Calculations on monoclinic AlAuMgCa (110) [C2/m, No. 12] (8.1 Å film) with LDA yield a near-Fermi-level density of states (DOS, window half-width ≈ 0.2 eV) of 0.682 states/eV per atom.

Calculations on a (001) film of Ag4Cu (about 9 Å thick ({111} on the underlying cubic axes), with Zn for the outermost Ag) with PBEsol (remark: doubtful) yield a near-Fermi-level density of states (DOS, window half-width ≈ 0.2 eV) of 0.346 states/eV per atom.

With r2SCAN, we obtain for monoclinic V3Ti2Si4 (010) [P2_1/c, No. 14] (12.8 Å film) a near-Fermi-level density of states (DOS, window half-width ≈ 0.2 eV) of 0.579 states/eV per atom.

With HSE06, we obtain for the (11-20) surface of Nb3V4Sn2 [P-3m1] (9.0 Å film) a near-Fermi-level density of states (DOS, window half-width ≈ 0.2 eV) of 0.577 states/eV per atom.

Calculations on a (110)-cut slab of Mg3CaSr2 (about 9 Å thick (on the ordered crystal's own axes), with Ba for the outermost Ca) with HSE06 yield a near-Fermi-level density of states (DOS, window half-width ≈ 0.2 eV) of 0.919 states/eV per atom.

Calculations on rhombohedral CoFe3Mn3 (11-20) [R3m, No. 160] (3.6 Å film) with r2SCAN (remark: not the ground state) yield a near-Fermi-level density of states (DOS, window half-width ≈ 0.2 eV) of 0.646 states/eV per atom, a degree of spin polarisation around E_F of -56.49 % and a maximum spin magnetic moment on a single atom of 4.160 Bohr magnetons.

With TASK, we obtain for tetragonal GaZnPdRh (110) [P4mm, No. 99] (10.7 Å film) a near-Fermi-level density of states (DOS, window half-width ≈ 0.2 eV) of 0.286 states/eV per atom.

With TM, we obtain for cubic ordered RuGe0.5Si0.5 (110) [Fm-3m, No. 225] (8.4 Å film) (remark: doubtful) a near-Fermi-level density of states (DOS, window half-width ≈ 0.2 eV) of 0.431 states/eV per atom.

With HSE06, we obtain for cubic CuCo2Nb (110) [Fm-3m, No. 225] (8.2 Å film) a near-Fermi-level density of states (DOS, window half-width ≈ 0.2 eV) of 0.511 states/eV per atom.

Calculations on tetragonal AuLa2Ge (110) [P4/mmm, No. 123] (10.3 Å film) with HSE06 (remark: doubtful) yield a near-Fermi-level density of states (DOS, window half-width ≈ 0.2 eV) of 0.495 states/eV per atom.

With HSE06, we obtain for orthorhombic NiPt5 [Cmmm, No. 65] a near-Fermi-level density of states (DOS, window half-width ≈ 0.2 eV) of 0.588 states/eV per atom, a degree of spin polarisation around E_F of 7.86 % and a maximum spin magnetic moment on a single atom of 1.428 Bohr magnetons.

Calculations on tetragonal Ni2PtCo2 (110) [I4/mmm, No. 139] (7.3 Å film) with PBEsol yield a near-Fermi-level density of states (DOS, window half-width ≈ 0.2 eV) of 1.318 states/eV per atom, a degree of spin polarisation around E_F of -64.29 % and a maximum spin magnetic moment on a single atom of 1.887 Bohr magnetons.

With PBEsol, we obtain for cubic Pt2YCa (110) [Fm-3m, No. 225] (12.1 Å film) (remark: doubtful) a near-Fermi-level density of states (DOS, window half-width ≈ 0.2 eV) of 0.547 states/eV per atom.

With HSE06, we obtain for hexagonal Zr6SiSb2 (10-10) [P-62m, No. 189] (6.5 Å film) a near-Fermi-level density of states (DOS, window half-width ≈ 0.2 eV) of 0.616 states/eV per atom.

With r2SCAN, we obtain for rhombohedral Sn2Pd4YMg (11-20) [R-3m, No. 166] (9.2 Å film) (remark: doubtful) a near-Fermi-level density of states (DOS, window half-width ≈ 0.2 eV) of 0.466 states/eV per atom.

Calculations on tetragonal InPd4Y5 (101) [P4/mmm, No. 123] (3.4 Å film) with HSE06 yield a near-Fermi-level density of states (DOS, window half-width ≈ 0.2 eV) of 0.741 states/eV per atom.

With LDA (VWN), we obtain for an ultrathin sheet of rhombohedral Ge3Te4 [R-3m, No. 166] (2 layers) (remark: doubtful) a near-Fermi-level density of states (DOS, window half-width ≈ 0.2 eV) of 0.622 states/eV per atom.

With SOGGA, we obtain for L12 AgPt3 (311) (5.9 Å film) a near-Fermi-level density of states (DOS, window half-width ≈ 0.2 eV) of 1.219 states/eV per atom.

With HSE06, we obtain for orthorhombic CuIr2La2 (100) [Immm, No. 71] (4.3 Å film) (remark: doubtful) a near-Fermi-level density of states (DOS, window half-width ≈ 0.2 eV) of 0.519 states/eV per atom.

Calculations on tetragonal Ir2Mo (001) [I4_1/amd, No. 141] (11.5 Å film) with PBEsol yield a near-Fermi-level density of states (DOS, window half-width ≈ 0.2 eV) of 0.883 states/eV per atom.

With r2SCAN, we obtain for trigonal In4Sr2Ba3 (10-11) [P-3m1, No. 164] (9.2 Å film) a near-Fermi-level density of states (DOS, window half-width ≈ 0.2 eV) of 0.539 states/eV per atom.

With PBEsol, we obtain for rhombohedral InScO (11-20) [R-3m, No. 166] (10.3 Å film) a near-Fermi-level density of states (DOS, window half-width ≈ 0.2 eV) of 0.316 states/eV per atom.

With HSE06, we obtain for the (110) surface of VPd2Zn [P4/mmm] (5.8 Å film) a near-Fermi-level density of states (DOS, window half-width ≈ 0.2 eV) of 0.476 states/eV per atom.

Calculations on the (110) surface of Sc2IrAg [Fm-3m] (4.6 Å film) with r2SCAN yield a near-Fermi-level density of states (DOS, window half-width ≈ 0.2 eV) of 0.836 states/eV per atom.

With r2SCAN+D3(BJ)-ATM, we obtain for the (010) surface of SrLaO4 [Cm] (6.1 Å film) a near-Fermi-level density of states (DOS, window half-width ≈ 0.2 eV) of 1.230 states/eV per atom.

With r2SCAN+D3(BJ)-ATM, we obtain for hexagonal Ga3PdPt2Mg3 [P-62m, No. 189] a near-Fermi-level density of states (DOS, window half-width ≈ 0.2 eV) of 0.358 states/eV per atom.

With HSE06, we obtain for monoclinic VNb4C5 (110) [C2/m, No. 12] (11.8 Å film) a near-Fermi-level density of states (DOS, window half-width ≈ 0.2 eV) of 0.243 states/eV per atom.

With r2SCAN-L, we obtain for a (10-10)-cut slab of Cu2RhSc3 (about 8 Å thick ({211} on the underlying cubic axes)) a near-Fermi-level density of states (DOS, window half-width ≈ 0.2 eV) of 0.843 states/eV per atom.

With HISS, we obtain for an ultrathin sheet of monoclinic Ta2PtSe6 [C2/m, No. 12] (1 layer) a near-Fermi-level density of states (DOS, window half-width ≈ 0.2 eV) of 0.121 states/eV per atom.

With r2SCAN, we obtain for rhombohedral Ni4Pd3 (11-20) [R3m, No. 160] (5.2 Å film) a near-Fermi-level density of states (DOS, window half-width ≈ 0.2 eV) of 0.668 states/eV per atom, a degree of spin polarisation around E_F of -55.01 % and a maximum spin magnetic moment on a single atom of 1.255 Bohr magnetons.

Calculations on tetragonal RuNiCaGe2 [I-4m2, No. 119] with HSE06 yield a near-Fermi-level density of states (DOS, window half-width ≈ 0.2 eV) of 0.240 states/eV per atom.

Calculations on orthorhombic Zn5Sc6Si (010) [Cmmm, No. 65] (14.0 Å film) with HISS yield a near-Fermi-level density of states (DOS, window half-width ≈ 0.2 eV) of 0.638 states/eV per atom.